Computed values

formula & space group & case & theory & remark & E$_{em}$^vert (e⁻ capture, initial q = +4) [eV] & vertical photoionisation energy for electron release from charge state +3 [eV] \\
\hline
monoclinic HfO$_2$ & P2$_1$/c & tungsten interstitial (W$_{i}$), total magnetic moment 0 μB for q = +4 and 1 μB for q = +3 & HISS & the spin is unsure; a lower electronic state was found; an unsure charge correction; such values missed their lab check & 2.65 & 4.74 \\